Calculated properties

Zn on Hf's site near the interface of amorphous HfO2 on amorphous InGa3Zn2O8, 1.3 Å into the amorphous HfO2 from interface 2, at a site bonded to 6 O
functional: r²SCAN
remark: one site in one model; shallow levels aren't counted
preferred charge state for a Fermi level at the valence band top of amorphous InGa₃Zn₂O₈: 0.00 e
q at EF = E_CBM of amorphous InGa₃Zn₂O₈: -2 e

extra O atom at an interstitial site near the amorphous Al₂O₃/amorphous InGa₃Zn₂O₈ interface, 0.2 Å into the amorphous Al2O3 from interface 1, bonded to 1 Ga + 1 O at charge +1, bonded to 2 Ga + 1 Zn at charge -2
functional: HISS
remark: one site in one model; shallow levels aren't counted; its depth differs with its charge
preferred charge state for a Fermi level at the valence band top of amorphous InGa₃Zn₂O₈: 1 e
q at EF = E_CBM of amorphous InGa₃Zn₂O₈: -2 e